DFT results

r²SCAN+rVV10 predicts that GaMe3 adsorbed on bare tetragonal SrTiO3(001), TiO2-ended (undissociated, 0.83 molecules/nm²) (remark: the real surface's reconstruction is left out) has a shortest bond from adsorbate C to surface Ti of 2.58 Å, a shortest bond from adsorbate Ga to surface O of 1.98 Å, a largest change in Ga-C bond length on adsorption of 0.082 Å and a largest change in C-H bond length on adsorption of 0.011 Å.
r²SCAN+rVV10 gives CO on fluorinated anatase-phase TiO₂(001) carrying 4.7 singly bonded terminal F per nm² (undissociated, 0.78 molecules/nm²) (remark: the real surface's reconstruction is left out) a shortest bond from adsorbate C to surface Ti of 2.42 Å and a largest change in C-O bond length on adsorption of -0.007 Å.